Simulation summary

Q: What does PBEsol on HSE06 geometries give for the O–Hf complex (O_{i}–Hf_{Y}) in bixbyite yttrium(III) oxide (charge 0, spin 1/2, on the Y site with 6 O at a mean 2.28 Å, about C1 symmetry, nucleus: Y with 7 O at 2.23 to 2.52 Å, 2.52 Å from the atom with the most spin) (remark: this charge is never the stable one; the isotropic part lacks core polarization)?
A: The isotropic hyperfine constant a of yttrium-89 is 0.97 MHz and the Y-89 axial HFCC b (A∥ = a_iso + 2b) is -1.26 MHz.

Task: estimate the r2SCAN on HSE06 geometries result for Y on Zr's site next to Y on Zr's site in monoclinic ZrO2 (space group P21/c) (charge -1, spin 1/2, about C1 symmetry, nucleus: Y with 7 O at 2.18 to 2.32 Å, part of the defect, 2.27 Å from the atom with the most spin) (remark: this charge is never the stable one; the isotropic part lacks core polarization).
Answer: isotropic hyperfine constant a of yttrium-89 4.78 MHz and Y-89 axial HFCC b (A∥ = a_iso + 2b) -0.15 MHz

Q: What does DD-PBE0 on HSE06 geometries give for Cl on O's site next to Y on Al's site in α-Al2O3 (space group R-3c) (charge 0, spin 1/2, about C1 symmetry, nucleus: Y with 8 O at 2.09 to 3.07 Å and 1 Cl at 2.44 Å, part of the defect and with the most spin) (remark: hardly checked against measurements for such a metal; this charge is never the stable one; the orbital term is left out, and may be large; the isotropic part lacks core polarization)?
A: The isotropic hyperfine constant a of yttrium-89 is 10.8 MHz and the Y-89 axial HFCC b (A∥ = a_iso + 2b) is 5.82 MHz.